First-principles data

## a 3-atom Sb cluster on bare AlN(10-10), lowest flat-lying form
r2SCAN+rVV10 results
shortest Sb-Sb distance within the cluster: 2.86 Å
shortest distance to a surface N atom: 2.13 Å
net Bader charge on the cluster: -0.19 e
net Hirshfeld spin moment on the cluster: 0.6 μB
adhesion energy against the free cluster frozen in this shape (positive if bound): 4.54 eV

## hydrogen interstitial close to the amorphous SiO₂/amorphous InGaZnO₄ interface, depth of 6.0 Å in amorphous SiO₂ from interface 2, 1 O neighbor(s) in charge state +1, 1 Si neighbor(s) in charge state -1
DFT-HSE06 results
remark: one site in one model; one charge is only metastable; its depth differs with its charge; this method missed its lab check
transition level above valence band of amorphous SiO2 (+1/-1): 5.41 eV
transition level below conduction band of amorphous SiO2 (+1/-1): 2.07 eV
transition level above valence band of amorphous InGaZnO4 (0/-1): 3.10 eV
transition level below conduction band of amorphous InGaZnO4 (0/-1): -0.47 eV
transition level above valence band of amorphous SiO2 (0/-1): 3.85 eV
transition level below conduction band of amorphous SiO2 (0/-1): 3.62 eV

## CCN adsorbed on Al-terminated γ-TiAl(110)
optB88-vdW//rev-vdW-DF2 results
remark: the same calculation in rev-vdW-DF2 missed its lab check
formation energy (against CH4(g), NH3(g) and H2(g)): 2.30 eV

## adsorbed PH₃ on an isolated S-deficient MoS₂ monolayer, one out of every 16 upper-face S atoms being absent, associative (non-dissociative) adsorption at 0.72 nm⁻²
r2SCAN+rVV10 results
net Bader charge on the adsorbate: 0.00 e
vacuum level shift on adsorption: -0.12 eV

## amorphous TiO2 with 4.1 OH per nm², reaction O-H* + HfCl4 → O-HfCl3* + HCl at a full inhibitor layer of acetic acid (bound by AcOH + OH* → C2H3O2* + H2O; 4.1 per nm²), less one molecule per cell,, 1.46 nm² cell, gas at 10 Pa
transition-state theory on ωB97M-V//r2SCAN+rVV10 results
remark: not checked against measurements; one patch of a glass that a learned potential made; with estimated vibrations
log10 of the net rate per site in s⁻¹, ignoring competing reactions (150 °C): 4.1
log10 of the net rate per site in s⁻¹, ignoring competing reactions (250 °C): 4.1
log10 of the net rate per site in s⁻¹, ignoring competing reactions (350 °C): 3.9

## a-InGaZnO₄ at a low density of 4.75 g/cm³, O atom (bonded to 1 In and 2 Zn; 3.26 Å from the defect) at an O vacancy holding one H (charge +1; as H on metal; the missing O was bonded to 1 In, 1 Ga and 1 Zn; nearest metals Zn at 1.8 Å, Ga at 2.2 Å, In at 2.2 Å, Ga at 3.2 Å and Zn at 3.7 Å)
DFT-r2SCAN results
remark: not checked against measurements; a learned potential made the glass; without the cell's charged background, about 0.2 eV higher per unit of positive charge; with the core hole its sign may differ
initial-state O 1s binding-energy shift (relative to its element's mean in the defect-free film): -0.36 eV
initial-state O 1s binding-energy shift (relative to the same atom without the defect): 0.27 eV

## a shorted capacitor of tetragonal (P4mm) KNbO3 (001) between Ag(001) electrodes, 17 cation planes thick, ending in NbO2, fcc Ag strained to fit the film, abrupt single-domain model, polarity named as it started
PBEsol on r2SCAN+rVV10 geometries results
remark: the same calculation in HSE06 missed its lab check; the film lost most of its polarization as it relaxed; sensitive to the k-mesh; carriers spilled into the film in r2SCAN+rVV10, so barriers and fields reflect a pinned band edge, not the interface; rough, as the potential in the film isn't linear
electron barrier (interface that the polarization points away from): -0.50 eV
electron barrier (interface that the polarization points toward): -0.46 eV
hole barrier (interface that the polarization points away from): 2.01 eV
hole barrier (interface that the polarization points toward): 1.97 eV

## gaseous SiFClI2, name: chlorofluorodiiodosilane
ωB97M-V//ωB97X-D3(BJ) results
I 5p share of the extra electron's orbital in the relaxed anion: 47 %
Si 3s share of the extra electron's orbital in the relaxed anion: 27 %
Si 3p share of the extra electron's orbital in the relaxed anion: 14 %
Cl 3p share of the extra electron's orbital in the relaxed anion: 4 %
root-mean-square radius of the extra electron's orbital in the relaxed anion: 2.6 Å